First-principles data

- TaSbO5 [Pm], +2.4% [010] uniaxial strain: GGA-PBE first-shell Sb bond distance (max.) 2.138 angstrom, average transverse strain -0.101 %